Simulation summary

amorphous Al2O3 on amorphous InGaZn4O7, added N atom (bonded to 2 Ga at 1.90 Å, 1 Al at 1.90 Å and 1 Zn at 2.06 Å; 0.9 Å into the amorphous InGaZn4O7 from the interface) at an O vacancy with added N (charge -1; 0.9 Å into the amorphous InGaZn4O7 from the interface) in a stack by HSE06 (remark: one small model of the interface) → N IAO charge (ground state) -1.09 e